First-principles data

formula & case & functional & remark & thermochemical threshold energy at 0 K [eV] \\
\hline
the gas-phase dissociative electron attachment e⁻ + GeF(NH2) → Ge(NH2)⁻ + F & - & CCSD(T)//ωB97X-D3(BJ) & not checked against measurements & 5.29 \\
the gas-phase dissociative ionization e⁻ + NbF3Cl2 → NbF2Cl2⁺ + F + 2 e⁻ & - & ωB97M-V//ωB97X-D3(BJ) & not checked against measurements & 12.92 \\
the gas-phase dissociative ionization e⁻ + InMe2(OH2) → InMe2 + H2O⁺ + 2 e⁻ & - & B2GP-PLYP-D3(BJ)//ωB97X-D3(BJ) & not checked against measurements & 12.75 \\
the gas-phase dissociative ionization e⁻ + Me2C=CH2 → CH3C(CH2)2 + H⁺ + 2 e⁻ & parent molecule: isobutene & PBE0-D3(BJ)//ωB97X-D3(BJ) & - & 17.24 \\
the gas-phase dissociative electron attachment e⁻ + SiCl3(NMe2) → SiCl2(NMe2)⁻ + Cl & - & ωB97M-V//ωB97X-D3(BJ) & not checked against measurements & 2.42 \\
the gas-phase dissociative ionization e⁻ + Ta(SH) → Ta + SH⁺ + 2 e⁻ & - & CCSD(T)//ωB97X-D3(BJ) & not checked against measurements; a ground state's spin is unsure; an atom's spin-orbit lowering may be too small & 13.58 \\
gas-phase OH⁺ formation via e⁻ + Sb(OH)2 → Sb(OH) + OH⁺ + 2e⁻ & - & CCSD(T)//ωB97X-D3(BJ) & not checked against measurements & 16.32 \\
gas-phase dissociative ionization e⁻ + GeHMe → GeH⁺ + CH3 + 2 e⁻ & - & ωB97M-V//ωB97X-D3(BJ) & not checked against measurements & 10.37 \\